Calculated properties

Within r2SCAN+rVV10//rev-vdW-DF2, *Al(CH3)Cl2 → *Al(CH3)Cl + *Cl over Rh(100) (remark: this method puts whole depositions too far uphill) is found to have a ΔE of reaction with adsorbates at infinite separation of -0.51 eV.